First-principles data

MnPO3 (C2/m) by rev-vdW-DF2 → mass density 3.734 g/cm^3, mean nearest-neighbour distance 1.692 Å, unit-cell parameter a 5.161 Å, lattice constant b 8.939 Å, c lattice constant 5.425 Å, lattice angle β of the conventional cell 107.9 degrees
ordered ZnGa0.5Al1.5O4 (Cm), under uniaxial strain of -3% in the [001] direction, other dimensions fixed by vdW-DF-C09 → m_e* 0.30 m₀